DFT results

1. amorphous HfO$_{2}$ bearing 6.7 OH groups per square nanometer, Cl atom (bonded to Si, and to Hf of the surface; one of 2 alike) of intact adsorbed SiMe2Cl2, adsorption density 0.84 nm⁻²: r2SCAN on r2SCAN+rVV10 geometries (remark: one small patch, and a learned potential made the glass; at best metastable, as a reacted form is lower; a bond of the surface opens) ground-state partial charge on Cl from Bader analysis -0.77 e, net Bader charge of the core-ionized chlorine atom, core-hole charge included -0.02 e, change in adsorbate Bader electron population from the ground state to the core-hole state (overestimates electron transfer) 0.14, spread of initial-state Cl 2p3/2 binding-energy shifts over like sites (maximum minus minimum) 0.16 eV